Computed values

formula, space group, method, remark, energy of mixing from Ag5Cu and Li5Cu in the Amm2 structure [meV/atom]
Li3Ag2Cu, Amm2, PET-MAD-S 1.6 (machine-learned potential), doubtful: the cell and its end members may not have kept one structure, -127.5
LiAg4Cu, Amm2, HISS, doubtful: the cell and its end members may not have kept one structure, -61.25